{"formula": "CsBi2F7", "sg": "C2/c", "xc": "r²SCAN", "self-trapping energy of the hole polaron [eV]": 1.16, "hole polaron level above the VBM [eV]": 2.75, "hole polaron hopping barrier [eV]": 0.37}
{"formula": "CaBiO2I", "sg": "Cmcm", "xc": "r²SCAN", "self-trapping energy of the hole polaron [eV]": 0.23, "hole polaron level above the VBM [eV]": 0.93}
{"formula": "PbThF8", "sg": "P-1, No. 2", "xc": "r²SCAN+rVV10", "self-trapping energy of the hole polaron [eV]": 1.89, "hole polaron level above the VBM [eV]": 4.08}
{"formula": "Cs2HgO2", "sg": "I4/mmm, No. 139", "xc": "r²SCAN+rVV10", "self-trapping energy of the hole polaron [eV]": 0.22, "hole polaron level above the VBM [eV]": 0.75}
{"formula": "KYO2", "sg": "R-3m", "xc": "r²SCAN", "self-trapping energy of the hole polaron [eV]": 0.51, "hole polaron level above the VBM [eV]": 1.48}
{"formula": "C5H3O4", "sg": "P21/c, No. 14", "xc": "r²SCAN+rVV10", "remark": "no self-trapped carrier was found", "self-trapping energy of the hole polaron [eV]": 0.00}
{"formula": "ordered Mg0.2Zn0.8Cl2", "sg": "R-3m, No. 166", "xc": "r²SCAN+rVV10", "self-trapping energy of the hole polaron [eV]": 0.54, "hole polaron level above the VBM [eV]": 1.89, "hole polaron hopping barrier [eV]": 0.11}
{"formula": "SbAsO4", "sg": "P21/m, No. 11", "xc": "r²SCAN+rVV10", "self-trapping energy of the hole polaron [eV]": 0.35, "hole polaron level above the VBM [eV]": 1.26}
{"formula": "Sr2(PO4)I", "sg": "P21/c, No. 14", "xc": "r²SCAN", "self-trapping energy of the hole polaron [eV]": 0.61, "hole polaron level above the VBM [eV]": 1.87}
{"formula": "ordered Hf0.5Zr0.5O2", "sg": "P-4m2, No. 115", "xc": "r²SCAN", "self-trapping energy of the hole polaron [eV]": 0.71, "hole polaron level above the VBM [eV]": 2.46}
{"formula": "layered perovskite K2SrTa2O7", "xc": "r²SCAN", "self-trapping energy of the hole polaron [eV]": 0.68, "hole polaron level above the VBM [eV]": 1.96}
{"formula": "rhombohedral perovskite lanthanum aluminate", "xc": "r²SCAN+rVV10", "self-trapping energy of the hole polaron [eV]": 0.35, "hole polaron level above the VBM [eV]": 1.25}
{"formula": "cesium aluminum molybdate", "sg": "P-3m1, No. 164", "xc": "r²SCAN", "self-trapping energy of the hole polaron [eV]": 0.50, "hole polaron level above the VBM [eV]": 1.51}
{"formula": "lithium fluoride", "sg": "Fm-3m, No. 225", "xc": "r²SCAN", "self-trapping energy of the hole polaron [eV]": 1.82, "hole polaron level above the VBM [eV]": 4.91}
{"formula": "yttrium fluoride", "sg": "P-3c1, No. 165", "xc": "r²SCAN", "self-trapping energy of the hole polaron [eV]": 1.52, "hole polaron level above the VBM [eV]": 4.42}
{"formula": "Sr2CaTeO6", "sg": "P21/c", "xc": "r²SCAN", "self-trapping energy of the hole polaron [eV]": 0.75, "hole polaron level above the VBM [eV]": 2.19}
{"formula": "HfTe3O8", "sg": "Ia-3, No. 206", "xc": "r²SCAN", "self-trapping energy of the hole polaron [eV]": 0.79, "hole polaron level above the VBM [eV]": 2.11}
{"formula": "Li2Ca2O3", "sg": "R-3m, No. 166", "xc": "r²SCAN", "self-trapping energy of the hole polaron [eV]": 0.38, "hole polaron level above the VBM [eV]": 1.41}
{"formula": "KBICl3", "sg": "P21, No. 4", "xc": "r²SCAN", "self-trapping energy of the hole polaron [eV]": 1.16, "hole polaron level above the VBM [eV]": 2.56}
{"formula": "PbMgZrF8", "sg": "C2/c, No. 15", "xc": "r²SCAN", "self-trapping energy of the hole polaron [eV]": 1.77, "hole polaron level above the VBM [eV]": 4.43}
{"formula": "Cs3TlV2O6F2", "sg": "P-3m1", "xc": "r²SCAN", "self-trapping energy of the hole polaron [eV]": 1.21, "hole polaron level above the VBM [eV]": 2.51}
{"formula": "BaLa2O2F4", "sg": "P4/nmm, No. 129", "xc": "r²SCAN+rVV10", "self-trapping energy of the hole polaron [eV]": 0.80, "hole polaron level above the VBM [eV]": 2.24, "hole polaron hopping barrier [eV]": 0.00}
{"formula": "kyawthuite (bismuth antimonate)", "sg": "C2/c, No. 15", "xc": "r²SCAN", "self-trapping energy of the hole polaron [eV]": 0.41, "hole polaron level above the VBM [eV]": 1.35}
{"formula": "TlAsF6", "sg": "R-3", "xc": "r²SCAN", "self-trapping energy of the hole polaron [eV]": 1.27, "hole polaron level above the VBM [eV]": 3.10}
{"formula": "nordenskiöldine (CaSn(BO3)2)", "xc": "r²SCAN", "self-trapping energy of the hole polaron [eV]": 0.74, "hole polaron level above the VBM [eV]": 1.99}
{"formula": "potassium hexafluorotitanate", "sg": "P-3m1, No. 164", "xc": "r²SCAN", "self-trapping energy of the hole polaron [eV]": 1.88, "hole polaron level above the VBM [eV]": 4.26, "hole polaron hopping barrier [eV]": 0.03}
{"formula": "BaGeCl4", "sg": "P21, No. 4", "xc": "r²SCAN", "self-trapping energy of the hole polaron [eV]": 1.03, "hole polaron level above the VBM [eV]": 2.65}
{"formula": "ordered K0.5Na0.5BaVO4", "sg": "P-3m1, No. 164", "xc": "r²SCAN", "self-trapping energy of the hole polaron [eV]": 0.89, "hole polaron level above the VBM [eV]": 2.44}
{"formula": "Pb2(SO3)(SO4)", "sg": "Pm, No. 6", "xc": "r²SCAN", "self-trapping energy of the hole polaron [eV]": 1.49, "hole polaron level above the VBM [eV]": 3.04}
{"formula": "ordered Sr0.5Ca0.5HgO2", "sg": "R-3m, No. 166", "xc": "r²SCAN", "self-trapping energy of the hole polaron [eV]": 0.15, "hole polaron level above the VBM [eV]": 0.67}